Computed values

Within r2SCAN, Zr4CoNiAs2 (space group Pm) is found to have a d ln μ/d ln V of the magnetic moment μ of 3.20 and a hydrostatic bulk modulus of 144 GPa.
Within r²SCAN+U+rVV10 shifted to the HSE06 gap, RbYCo2Cl8 (space group C2/m, No. 12) is found to have a direct absorption onset at α = 1 μm⁻¹ of 4.65 eV, a calculated blueshift of the absorption onset from the bandgap of 0.27 eV, a direct absorption onset at α = 10 μm⁻¹ of 4.78 eV, a direct contribution to the absorption coefficient at 589 nm of 0.00 per μm and an ideal solar cell efficiency η (thickness L = 0.5 μm, direct absorption) of 0.0 %.
Ba6PdPtIn (space group P312, No. 149) was studied in r2SCAN, where its Ba 5p orbital occupancy per atom equals 6.0, its EF-referenced center of mass of the occupied Ba 5p partial DOS equals -14.48 eV, its Pd 4d orbital occupancy per atom equals 9.7, its EF-referenced center of mass of the occupied Pd 4d partial DOS equals -2.98 eV, its Pt 5d orbital occupancy per atom equals 9.5 and its EF-referenced center of mass of the occupied Pt 5d partial DOS equals -3.16 eV.
Within r2SCAN, K2CdPb (space group Cmcm, No. 63) is found to have a hole effective mass along a of 0.34 m_e, a hole effective mass along [001] of 0.81 m_e and a b-axis hole effective mass of 2.3 m_e.
ZnV2O4 (space group P1, No. 1) was studied in r²SCAN+U, where its nearest-neighbour V–O distance equals 1.90 Å and its nearest-neighbour Zn–O distance equals 1.94 Å.
Th4P3S (space group R-3m, No. 166) was studied in r2SCAN, where its optical reflectivity R at 450 nm equals 20 %, its optical reflectivity R at 550 nm equals 20 %, its optical reflectivity R at 633 nm equals 45 % and its optical reflectivity R at 650 nm equals 50 %.
Ca2Au7Al3 (space group P2/m, No. 10) was studied in r2SCAN, where its mean atomic volume equals 19.6 Å^3/atom.
Cu2Zn (space group Cmcm) was studied in r2SCAN, where its mean atomic volume equals 12.1 Å^3/atom.
CsCu3S2 (space group P-3m1, No. 164) was studied in r²SCAN+rVV10, where its hole eff. mass (ab plane) equals 0.71 m_e and its hole effective mass along [001] equals 2.2 m_e.
Ti4Ta2NbMo2 (space group P-1, No. 2) was studied in r2SCAN, where its C44 equals 56.9 GPa, its C55 equals 56.4 GPa, its C66 equals 56.8 GPa, its C14 equals -13.3 GPa, its C15 equals -3.3 GPa and its C16 equals 8.3 GPa.
MnCr2GeSe6 (space group R3, No. 146) was studied in r2SCAN, where its electron density-of-states effective mass equals 2.7 m_e, its effective density of states in the conduction band at 300 K equals 1.1e+20 cm^-3, its energy separation to the next conduction band of the same spin equals 0.07 eV, its effective mass of holes equals 0.95 m_e, its density of states effective mass of holes equals 1.3 m_e and its effective density of states in the valence band at 300 K equals 3.7e+19 cm^-3.
Within r2SCAN, La2TiPd3Sb4 (space group P-4m2) is found to have a magnetization M of 0.17 Bohr magnetons per atom.
Within r²SCAN+rVV10, ReBrCl6 (space group C2/c) is found to have an electron effective mass me* at 15° from c of 5.9 m_e, an electron effective mass m* along a direction tilted 15° from the reciprocal axis a* of 9.0 m_e and a me* along b of 11 m_e.
CuOsF6 (space group R-3, No. 148) was studied in r2SCAN, where its saturation magnetic polarisation Js equals 0.34 T.
CaLa3Rh4O12 (space group Pm, No. 6) was studied in r2SCAN, where its ρ × λ (worst axis) equals 105 ×10⁻¹⁶ Ω m² and its current spin polarisation P equals -94 %.
Within r2SCAN, Sc6HfZr5 (space group C2/m, No. 12) is found to have a Sc 3d orbital occupancy per atom of 1.8, an EF-referenced center of mass of the occupied Sc 3d partial DOS of -1.00 eV, a Hf 5d orbital occupancy per atom of 3.1, an EF-referenced center of mass of the occupied Hf 5d partial DOS of -1.21 eV, a Zr 4d orbital occupancy per atom of 3.2 and an EF-referenced center of mass of the occupied Zr 4d partial DOS of -1.19 eV.
Within r2SCAN, Ho3Cu4Sn4 (space group Immm, No. 71) is found to have an electric field gradient Vzz at Cu of -1.83 ×10²¹ V/m², an EFG asymmetry (Cu) of 0.70, a Cu quadrupolar coupling constant CQ (absolute value) of 9.74 MHz and a highest ν_NQR(Cu) of 5.26 MHz.
The 121Sb Mössbauer spectrum of K2Sb2Se5 (space group P-1, No. 2) was studied in r²SCAN+rVV10, where its Sb Mössbauer shift δ (w.r.t. InSb) equals -4.52 mm/s, its eQV_zz(Sb) equals 7.62 mm/s, its electric field gradient Vzz at Sb equals -17.4 ×10²¹ V/m² and its EFG asymmetry (Sb) equals 0.55.
Cs2CaSnF6 (space group Fm-3m, No. 225) was studied in r²SCAN shifted to the HSE06 gap, where its direct absorption onset at α = 10 μm⁻¹ equals 5.64 eV, its direct contribution to the absorption coefficient at 589 nm equals 0.00 per μm and its ideal solar cell efficiency η (thickness L = 0.5 μm, direct absorption) equals 0.0 %.
Within r²SCAN+rVV10, C6H3ONCl4 (space group P-1, No. 2) is found to have an electron density-of-states effective mass of 4.5 m_e, an effective density of states in the conduction band at 300 K of 2.4e+20 cm^-3, an energy offset of the second conduction band from the first of 0.20 eV, an effective mass of holes of 5.2 m_e, a density of states effective mass of holes of 6.0 m_e and an effective density of states in the valence band at 300 K of 3.7e+20 cm^-3.
Mg4RhPtIn2 (space group P-6m2, No. 187) was studied in r2SCAN, where its C11 equals 150 GPa, its C12 equals 101 GPa, its C13 equals 39.8 GPa, its C33 equals 131 GPa and its C44 equals 22.4 GPa.
Pt3Cu2Au (space group Fddd, No. 70) was studied in r2SCAN, where its ε2^inter(3 eV) equals 12 and its ε2^inter(5 eV) equals 5.0.
RbTl2UBr6 (space group R3, No. 146) was studied in r²SCAN+U, where its electron density-of-states effective mass equals 5.1 m_e, its effective density of states in the conduction band at 300 K equals 2.9e+20 cm^-3, its energy separation to the next conduction band of the same spin equals 0.03 eV, its separation between the spin-up and spin-down conduction band minima equals 0.12 eV, its density of states effective mass of holes equals 17 m_e and its effective density of states in the valence band at 300 K equals 1.8e+21 cm^-3.
Cu2Mg(PO4)2 (space group C2, No. 5) was studied in r2SCAN, where its electron band mass equals 44.00 m_e.
Within r²SCAN+rVV10, La3PtNTe (space group P2_1/m, No. 11) is found to have a B0 of 44 GPa.
Within r2SCAN, AgBiMoO5 (space group C2/c, No. 15) is found to have a calculated band gap of 0.92 eV.
Within HSE06, AuPuBr4 (space group C2/c, No. 15) is found to have a calculated Eg^dir of 3.12 eV.
Na8SnSb4 (space group Fd-3m, No. 227) was studied in r²SCAN+rVV10 shifted to the HSE06 gap, where its direct contribution to the absorption coefficient at 589 nm equals 7.3 per μm and its ideal solar cell efficiency η (thickness L = 0.5 μm, direct absorption) equals 23.2 %.
Cs2Pb2Br5F (space group Amm2, No. 38) was studied in r²SCAN+rVV10, where its me*[001] equals 0.14 m_e, its me* along a equals 1.0 m_e and its me* along b equals 2.3 m_e.
Fe5Co3 (space group P2/m, No. 10) was studied in r2SCAN, where its magnetization M equals 2.43 Bohr magnetons per atom.
Fe2CoGaN (space group P4/mmm, No. 123) was studied in r2SCAN, where its volume-normalised absorption cross-section of a small spherical particle in water over 400–700 nm equals 13 μm²/μm³ and its volume-normalised absorption cross-section of a small spherical particle in water over 700–1350 nm equals 6.2 μm²/μm³.
Within r²SCAN+rVV10, BiScS2 (space group C2/c, No. 15) is found to have a C11 of 207 GPa, a C12 of 31.3 GPa, a C13 of 41.1 GPa, a C22 of 99.2 GPa, a C23 of 41.5 GPa and a C33 of 101 GPa.